Calculated properties

BaHfZrOs₃PtAl₂ (space group #59)
functional: DFT (PBEsol)
bulk modulus K: 74 GPa

Mg₈Rh₃IrCu₁₂ (space group #166)
functional: r2SCAN meta-GGA
bulk modulus K: 122 GPa

Ni23B6 (space group Fm-3m)
functional: r2SCAN meta-GGA
bulk modulus K: 239 GPa

HfZrO₄ (space group #4)
functional: r2SCAN meta-GGA
bulk modulus K: 214 GPa

KHf2Se4 (space group Cmcm)
functional: r²SCAN+rVV10
bulk modulus K: 34 GPa

ScReC₂ (space group #194)
functional: r2SCAN meta-GGA
bulk modulus K: 289 GPa

La2AlN3 (space group C2/c)
functional: r2SCAN meta-GGA
bulk modulus K: 134 GPa

Y₄ZrNi₂₅ (space group #65)
functional: r2SCAN meta-GGA
bulk modulus K: 170 GPa

Bi₄AuTe₃ (space group #166)
functional: r²SCAN+D4
bulk modulus K: 34 GPa

Co₄Ni₄PtAl (space group #65)
functional: r2SCAN meta-GGA
bulk modulus K: 214 GPa

RhSn4 (space group P3121)
functional: r2SCAN meta-GGA
bulk modulus K: 81 GPa

CsY₃In₂Se₆ (space group #2)
functional: r²SCAN+rVV10
bulk modulus K: 24 GPa

WSi₂ (space group #70)
functional: r2SCAN meta-GGA
bulk modulus K: 235 GPa
measured: WSi2 (I4/mmm): bulk modulus = 222 GPa

TiNb₃O₄ (space group #139)
functional: r2SCAN meta-GGA
bulk modulus K: 252 GPa

CaRh₃Ga₂ (space group #191)
functional: DFT (PBEsol)
bulk modulus K: 144 GPa

RhPtAs (space group #189)
functional: r2SCAN meta-GGA
bulk modulus K: 194 GPa

Mo₂GaB₂ (space group #59)
functional: r2SCAN meta-GGA
bulk modulus K: 257 GPa

Li3Mg2Be2Al3S10 (space group I-42d)
functional: r2SCAN meta-GGA
bulk modulus K: 61 GPa

MgSnN₂ (space group #156)
functional: r²SCAN+rVV10
bulk modulus K: 164 GPa

Ru₂Si (space group #189)
functional: r2SCAN meta-GGA
bulk modulus K: 266 GPa

CsErS₂ (space group #194)
functional: r²SCAN+rVV10
bulk modulus K: 49 GPa

Rb₂CuTaTe₂Se₂ (space group #15)
functional: r²SCAN+rVV10
bulk modulus K: 19 GPa

ZnSc₃GaAl₂O₁₀ (space group #10)
functional: r2SCAN meta-GGA
bulk modulus K: 191 GPa

Bi₂MgSe₄ (space group #74)
functional: r2SCAN meta-GGA
bulk modulus K: 45 GPa

Ra2InSb2F (space group P212121)
functional: r²SCAN+rVV10
bulk modulus K: 35 GPa

Sr₃Al₂O₆ (space group #139)
functional: r2SCAN meta-GGA
bulk modulus K: 134 GPa

HfCu (space group P4/nmm)
functional: DFT (PBEsol)
bulk modulus K: 140 GPa

Ba₃AgCdS₃F₃ (space group #21)
functional: r2SCAN meta-GGA
bulk modulus K: 54 GPa

CsCa₄Nb₅WO₂₀ (space group #2)
functional: r2SCAN meta-GGA
bulk modulus K: 52 GPa

MgAl₄B₂O₁₀ (space group #14)
functional: r2SCAN meta-GGA
bulk modulus K: 228 GPa

K5TeSe2 (space group I4/m)
functional: r2SCAN meta-GGA
bulk modulus K: 19 GPa

MnO₂ (space group #60)
functional: r²SCAN+U
bulk modulus K: 229 GPa
measured: MnO2 (phase not stated): bulk modulus = 340 GPa (polycrystal, adiabatic, Birch-Murnaghan fit, initial density 4.31 g/cm3, shock-wave Hugoniot)